DFT results

With r2SCAN ΔSCF on r2SCAN+rVV10 geometries, we obtain for a C atom (in C6H16NSi; bonded to 3 H and C; one of 4 alike) of reacted SiH3(NiPr2) (split into C6H16NSi (on O) and H (on Si)) on amorphous SiO<sub>2</sub> surface with OH at an areal density of 4.1 nm⁻² (adsorbed at an areal density of 0.69/nm²) (remark: not checked against measurements; one small patch, and a learned potential made the glass; the surface is metastable, as it has a lower form; other products may be lower) a core-level C 1s binding-energy shift (relative to C bonded to 3 H and C in gaseous SiH3(NiPr2)) of -0.20 eV, an initial-state part of the C 1s shift (relative to C bonded to 3 H and C in gaseous SiH3(NiPr2)) of 0.57 eV and a final-state (screening) part of the C 1s shift (relative to C bonded to 3 H and C in gaseous SiH3(NiPr2)) of -0.77 eV. Calculations on a C atom (bonded to 2 F and C, and to Cu of the surface; one of 2 alike) of intact adsorbed hexafluorobutadiene on bare Cu(111) slab (adsorbed at an areal density of 1.14/nm²) with PBEsol ΔSCF on r2SCAN+rVV10 geometries (remark: not checked against measurements) yield a core-level C 1s binding-energy shift (relative to C bonded to 2 F and C in gaseous C4F6, after adding the adsorbate-free surface's work function) of -3.46 eV. With PBEsol ΔSCF on r2SCAN+rVV10 geometries, we obtain for a C atom (bonded to 3 H and C) of intact adsorbed EtSH on OH-terminated m-HfO<sub>2</sub>(-111) (terminal OH: 2.3 nm⁻², bridging OH: 2.3 nm⁻²) (adsorbed at an areal density of 0.76/nm²) (remark: not checked against measurements) a core-level C 1s binding-energy shift (relative to C bonded to 3 H and C in gaseous EtSH) of -0.79 eV. With r2SCAN ΔSCF on r2SCAN+rVV10 geometries, we obtain for a C atom (bonded to 3 H and C) of intact adsorbed EtOH on bare W(110) slab (adsorbed at an areal density of 0.88/nm²) (remark: not checked against measurements) a core-level C 1s binding-energy shift (relative to C bonded to 3 H and C in gaseous EtOH, after adding the adsorbate-free surface's work function) of -0.57 eV, an initial-state part of the C 1s shift (relative to C bonded to 3 H and C in gaseous EtOH, after adding the adsorbate-free surface's work function) of 1.57 eV and a final-state (screening) part of the C 1s shift (relative to C bonded to 3 H and C in gaseous EtOH, after adding the adsorbate-free surface's work function) of -2.14 eV. With PBEsol ΔSCF on r2SCAN+rVV10 geometries, we obtain for a C atom (in C6H5S; bonded to H and 2 C; one of 5 alike) of reacted PhSH (split into C6H5S (on Zr) and H (on O)) on hydroxylated m-ZrO<sub>2</sub>(-111) slab with 4.5 bridge-bonded OH per nm² of surface (adsorbed at an areal density of 0.75/nm²) (remark: not checked against measurements; other products may be lower) a core-level C 1s binding-energy shift (relative to C bonded to H and 2 C in gaseous PhSH, 1.39 and 1.40 Å from its heavy neighbours) of -1.37 eV. With PBEsol ΔSCF on r2SCAN+rVV10 geometries, we obtain for a C atom (in C2H6Ga; bonded to 3 H and Ga; one of 2 alike) of reacted GaMe3 (split into C2H6Ga (on Si) and CH3 (on Si)) on bare Si(100) in the p(2×2) buckled-dimer reconstruction (adsorbed at an areal density of 0.85/nm²) (remark: not checked against measurements; other products may be lower) a core-level C 1s binding-energy shift (relative to C bonded to 3 H and Ga in gaseous GaMe3) of -0.78 eV. Calculations on a C atom (in C3H9Si; bonded to 3 H and Si; one of 3 alike) of the adsorbed product of the step O-H* + SiMe3(NMe2) → O-SiMe3* + HNMe2 on GaN(0001) surface with 3/4 of the topmost Ga atoms terminated by OH and the remaining 1/4 by H<sub>2</sub>O (adsorbed at an areal density of 0.95/nm²) with HSE06 ΔSCF on r2SCAN+rVV10 geometries (remark: not checked against measurements; the slab has an unscreened polarization field; the surface is metastable, as it has a lower form; the product may have lower forms) yield a core-level C 1s binding-energy shift (relative to C bonded to 3 H and Si in gaseous SiMe3(NMe2)) of -0.91 eV. With HSE06 ΔSCF on r2SCAN geometries, we obtain for a P substitutional on C (P<sub>C</sub>) in 4H-silicon carbide (4H polytype, charge +1, on the C site with 4 Si at 1.89 Å, atom: C with 4 Si at 1.86 to 1.90 Å, 3.2 Å from the defect) (remark: such values missed their lab check) a core-level C 1s binding-energy shift (relative to the same site in the perfect crystal) of 0.46 eV and a core-level C 1s binding-energy shift (relative to the mean over C's sites in the perfect crystal) of 0.43 eV. Calculations on a C atom (in C4H10Ga; bonded to 2 H, C and Ga; one of 2 alike) of reacted GaEt3 (split into C4H10Ga (on Co and Si) and C2H5 (on Si)) on clean Si-Co-Si trilayer-terminated CoSi<sub>2</sub>(111) (adsorbed at an areal density of 0.91/nm²) with r2SCAN ΔSCF on r2SCAN+rVV10 geometries (remark: not checked against measurements; other products may be lower) yield a core-level C 1s binding-energy shift (relative to C bonded to 2 H, C and Ga in gaseous GaEt3, after adding the adsorbate-free surface's work function) of -1.32 eV, an initial-state part of the C 1s shift (relative to C bonded to 2 H, C and Ga in gaseous GaEt3, after adding the adsorbate-free surface's work function) of 0.81 eV and a final-state (screening) part of the C 1s shift (relative to C bonded to 2 H, C and Ga in gaseous GaEt3, after adding the adsorbate-free surface's work function) of -2.13 eV. With RPBE ΔSCF on r2SCAN+rVV10 geometries, we obtain for a C atom (bonded to 3 H and C; 1.6 Å above the adsorbate-free surface's top heavy atom) of intact adsorbed C2H6 on Ru(0001), with a quarter layer of O in hcp hollows (2×2) (coverage 0.99 per nm²) (remark: not checked against measurements) a core-level C 1s binding-energy shift (relative to C bonded to 3 H and C in gaseous C2H6, after adding the adsorbate-free surface's work function) of -1.56 eV. Calculations on C on N's site in beta-Si3N4 (space group P63/m) (charge -1, on the N site with 3 Si at 1.73 to 1.74 Å, atom: C with 3 Si at 1.73 to 1.74 Å, part of the defect) with r2SCAN ΔSCF (remark: such values missed their lab check) yield a core-level C 1s binding-energy shift (relative to C on Si's site at charge 0) of -9.00 eV, an initial-state part of the C 1s shift (relative to C on Si's site at charge 0) of -8.77 eV and a final-state (screening) part of the C 1s shift (relative to C on Si's site at charge 0) of -0.23 eV. Calculations on a C atom (bonded to H, 2 C and Zr; one of 5 alike) of intact adsorbed ZrCp(NMe2)3 on amorphous InGaZnO<sub>4</sub> surface with OH at an areal density of 6.9 nm⁻² (adsorbed at an areal density of 0.86/nm²) with r2SCAN ΔSCF on r2SCAN+rVV10 geometries (remark: not checked against measurements; one small patch, and a learned potential made the glass; the surface is metastable, as it has a lower form; at best metastable, as a reacted form is lower) yield a core-level C 1s binding-energy shift (relative to C bonded to H, 2 C and Zr in gaseous ZrCp(NMe2)3) of 0.20 eV, an initial-state part of the C 1s shift (relative to C bonded to H, 2 C and Zr in gaseous ZrCp(NMe2)3) of 1.08 eV and a final-state (screening) part of the C 1s shift (relative to C bonded to H, 2 C and Zr in gaseous ZrCp(NMe2)3) of -0.88 eV. With HSE06 ΔSCF on r2SCAN+rVV10 geometries, we obtain for a C atom (in C4H12NSi; bonded to 3 H and Si; one of 2 alike) of reacted SiMe3(NMe2) (split into C4H12NSi (on Al and N) and CH3 (on Al)) on clean (10-10)-oriented AlN surface (adsorbed at an areal density of 1.08/nm²) (remark: not checked against measurements; other products may be lower) a core-level C 1s binding-energy shift (relative to C bonded to 3 H and Si in gaseous SiMe3(NMe2)) of -0.46 eV. With HSE06 ΔSCF on r2SCAN+rVV10 geometries, we obtain for a C atom (in C9H17N2Zr; bonded to 3 H and N; one of 4 alike) of the adsorbed product of the step O-H* + ZrCp(NMe2)3 → O-Zr(C5H5)(NMe2)2* + HNMe2 on hydroxylated alpha-phase Al<sub>2</sub>O<sub>3</sub> (0001) with 15.3 × 10¹⁴ bridging OH groups per cm² (adsorbed at an areal density of 0.73/nm²) (remark: not checked against measurements; the product may have lower forms) a core-level C 1s binding-energy shift (relative to C bonded to 3 H and N in gaseous ZrCp(NMe2)3) of -1.52 eV. Calculations on a C atom (in CH3; bonded to 3 H, and to 2 Ru and Al of the surface) of reacted ZnMe2 (split into CH3Zn (on Ru) and CH3 (on Al and Ru)) on bare RuAl(110) (coverage 1.00 per nm²) with r2SCAN ΔSCF on r2SCAN+rVV10 geometries (remark: not checked against measurements; other products may be lower) yield a core-level C 1s binding-energy shift (relative to C bonded to 3 H and Zn in gaseous ZnMe2, after adding the adsorbate-free surface's work function) of -0.77 eV, an initial-state part of the C 1s shift (relative to C bonded to 3 H and Zn in gaseous ZnMe2, after adding the adsorbate-free surface's work function) of 2.46 eV and a final-state (screening) part of the C 1s shift (relative to C bonded to 3 H and Zn in gaseous ZnMe2, after adding the adsorbate-free surface's work function) of -3.23 eV. With PBEsol ΔSCF on r2SCAN+rVV10 geometries, we obtain for a C atom (in C11H13Hf; bonded to H, 2 C and Hf; one of 9 alike) of reacted HfCp2Me2 (split into C11H13Hf (on Mo) and CH3 (on Mo)) on bare Mo(110) slab (adsorbed at an areal density of 0.89/nm²) (remark: not checked against measurements; other products may be lower) a core-level C 1s binding-energy shift (relative to C bonded to H, 2 C and Hf in gaseous HfCp2Me2, after adding the adsorbate-free surface's work function) of -0.64 eV. With RPBE ΔSCF on r2SCAN+rVV10 geometries, we obtain for a C atom (in C2H5S; bonded to 3 H and C) of reacted EtSH (split into C2H5S (on Co) and H (on Co)) on bare Co(0001) slab (adsorbed at an areal density of 1.19/nm²) (remark: not checked against measurements; other products may be lower; the hole is probably overscreened in this small cell) a core-level C 1s binding-energy shift (relative to C bonded to 3 H and C in gaseous EtSH, after adding the adsorbate-free surface's work function) of -1.22 eV. Calculations on a C atom (in C3H5O; bonded to O and C, and to Si and Ni of the surface) of reacted EtCOOH (split into C3H5O (on Ni and Si) and OH (on Si)) on clean NiSi(010) slab (Miller indices referred to the Pnma cell with b shortest) (adsorbed at an areal density of 0.89/nm²) with PBEsol ΔSCF on r2SCAN+rVV10 geometries (remark: not checked against measurements; the thin slab distorts; the surface is metastable, as it has a lower form; other products may be lower) yield a core-level C 1s binding-energy shift (relative to C bonded to 2 O and C in gaseous EtCOOH, after adding the adsorbate-free surface's work function) of -5.66 eV. With r2SCAN ΔSCF on r2SCAN+rVV10 geometries, we obtain for a C atom (bonded to 3 H and O) of intact adsorbed MeOH on bare Ir(111) slab (adsorbed at an areal density of 0.98/nm²) (remark: not checked against measurements) a core-level C 1s binding-energy shift (relative to C bonded to 3 H and O in gaseous MeOH, after adding the adsorbate-free surface's work function) of -0.94 eV, an initial-state part of the C 1s shift (relative to C bonded to 3 H and O in gaseous MeOH, after adding the adsorbate-free surface's work function) of 1.65 eV and a final-state (screening) part of the C 1s shift (relative to C bonded to 3 H and O in gaseous MeOH, after adding the adsorbate-free surface's work function) of -2.59 eV. With PBEsol ΔSCF on r2SCAN+rVV10 geometries, we obtain for a C atom (bonded to H and 2 C; 3.3 Å above the adsorbate-free surface's top heavy atom) of intact adsorbed pyridine on clean C54-TiSi<sub>2</sub>(001) slab (adsorbed at an areal density of 0.64/nm²) (remark: not checked against measurements; the thin slab distorts; the surface is metastable, as it has a lower form) a core-level C 1s binding-energy shift (relative to C bonded to H and 2 C in gaseous pyridine, 1.39 and 1.39 Å from its heavy neighbours, after adding the adsorbate-free surface's work function) of -2.61 eV. Calculations on a C atom (bonded to 1 C at 1.73 Å and 4 Si at 1.88 to 1.92 Å; 2.7 Å from the defect's centre; 1.4 Å into the 4H-SiC from the interface at the Si face (0001) of 4H-SiC) at interstitial H (charge +1; 0.6 Å into the amorphous SiO2 from the interface at the Si face (0001) of 4H-SiC) in a stack of SiO<sub>2</sub>/4H-SiC stack with (0001) and (000-1) interfaces with PBEsol ΔSCF on HSE06 geometries (remark: atoms' shifts narrowly missed their lab check; one small model of the interface) yield a core-level C 1s binding-energy shift (relative to the mean line inside the 4H-SiC without the defect) of 1.47 eV, an initial-state part of the C 1s shift (relative to the mean line inside the 4H-SiC without the defect) of 1.47 eV and a final-state (screening) part of the C 1s shift (relative to the mean line inside the 4H-SiC without the defect) of 0.00 eV. Calculations on a C atom (in C5H3F6O2; bonded to 3 F and C; one of 2 alike) of reacted hexafluoroacetylacetone (enol) (turned into C5H3F6O2 (with H from the slab, on Si)) on Si0.5Ge0.5(100)-(2×1), with one H on each dimer atom (coverage 0.82 per nm²) with r2SCAN ΔSCF on r2SCAN+rVV10 geometries (remark: not checked against measurements; one random arrangement of the alloy; other products may be lower) yield a core-level C 1s binding-energy shift (relative to C bonded to 3 F and C in gaseous Hhfac, 1.34, 1.34, 1.34 and 1.52 Å from its heavy neighbours) of -2.09 eV, an initial-state part of the C 1s shift (relative to C bonded to 3 F and C in gaseous Hhfac, 1.34, 1.34, 1.34 and 1.52 Å from its heavy neighbours) of -1.03 eV and a final-state (screening) part of the C 1s shift (relative to C bonded to 3 F and C in gaseous Hhfac, 1.34, 1.34, 1.34 and 1.52 Å from its heavy neighbours) of -1.06 eV.